Calculated properties

At the PBE level, a ScAu2(100) slab (I4/mmm) (5.3 Å film) shows a work function of 3.5 eV.

According to r2SCAN, the (001) surface of rock-salt YbS (Fm-3m) (14.1 Å film) has a work function of 2.5 eV.

According to PBE, a β-Bi2Pd(100) slab (8.4 Å film) has a work function of 4.2 eV.

According to PBEsol, a PtCu2(010) slab (P21/m) (4.0 Å film) has a work function of 4.9 eV.

At the HSEsol level, a free-standing 2D crystal of ScGe2SbSe5 (P3m1) (2 layers) (remark: doubtful: the step to a band edge, which was taken from another method's bands, may not hold here) shows a work function of 4.1 eV.

According to r2SCAN, a RuNiGe2(100) slab (P21) (4.8 Å film) has a work function of 4.5 eV.

According to PBE, an Au3AgIn(11-20) slab (P3m1) (9.2 Å film) has a work function of 4.6 eV.

At the PBEsol level, the (101) surface of CoPtSi4 (P4/mmm) (9.6 Å film) shows a work function of 5.0 eV.

According to LDA, a PtNi6(100) slab (C2/m) (5.0 Å film) has a work function of 5.0 eV.

At the PBEsol level, a 211 MAX phase V2AlC(10-10) slab (10.0 Å film) shows a work function of 3.9 eV.

At the PBE level, a delta1-MoN(11-20) slab (4.3 Å film) shows a work function of 4.1 eV. When MoN (phase not stated) is measured, the work function is 5.33 eV (capacitor top electrode material).

According to PBE, a HfTaC2(110) slab (P4/mmm) (6.8 Å film) has a work function of 3.3 eV.